Simulation summary

r²SCAN+rVV10 with HSE06 band edges run on BaAgSb(0001) [P6_3/mmc] covered by CuAl2(110) [I4/mcm] (remark: this method failed a lab check: a barrier's change between two metals on one substrate) finished: E_c − E_F at the interface = 0.611 eV, E_F − E_v at the interface = -0.256 eV
r²SCAN+rVV10 with HSE06 band edges run on Ni(111) on top of PbWO4(101) finished: E_c − E_F at the interface = 2.00 eV
r²SCAN+rVV10 with HSE06 band edges run on InS(010) [Pnnm] covered by RuB2(100) [Pmmn], fit 2 (remark: this method failed a lab check: a barrier's change between two metals on one substrate) finished: E_c − E_F at the interface = 0.631 eV, E_F − E_v at the interface = 1.26 eV
r2SCAN meta-GGA run on SrPd2Si2 [I4/mmm] finished: epitaxial strain on diamond(001) (best symmetry-preserving lattice match) = 16.7 %, minimum matching area A_min on diamond(001) for a misfit tolerance of 2% = 152 Å², misfit strain for the best simple symmetry-preserving match to diamond(001) = 16.7 %, epitaxial strain on diamond(001) (best simple lattice match) = 14.1 %
r²SCAN+rVV10 with HSE06 band edges run on La2O3(110) [Ia-3]/SnO2(100) [P4_2/mnm] junction finished: VBM of La2O3 relative to SnO2 = 2.22 eV, CBM of La2O3 relative to SnO2 = 4.27 eV
r²SCAN+rVV10 with HSE06 band edges run on P6/mmm YSi2(10-10) on P42/nmc ZrO2(100), fit 3 (remark: this method failed a lab check: a barrier's change between two metals on one substrate) finished: E_c − E_F at the interface = 1.04 eV, E_F − E_v at the interface = 4.65 eV
r²SCAN+rVV10 run on Pm(0001) [P6_3/mmc] on a Pr2O2Te(101) [I4/mmm] substrate, fit 2 (remark: this method failed a lab check: work of separation) finished: ideal work of separation = 1.40 J m⁻²
r²SCAN+rVV10 with HSE06 band edges run on BaSiF6(10-10) [R-3m]/Al2O3(01-12) [R-3c] junction, fit 2 finished: VBM of BaSiF6 relative to Al2O3 = -2.90 eV, CBM of BaSiF6 relative to Al2O3 = -0.785 eV